PBEsol gives a single Pt adatom on Si(111), with one CH3 on each top Si atom (including reactions with the surface) (remark: the same calculation in r2SCAN+rVV10 missed its lab check; includes a reaction with the surface; the program warned about an electronic state) an E$_b$ = E$_{slab}$ + E$_{atom}$ − E$_{slab}$+atom of 4.56 eV.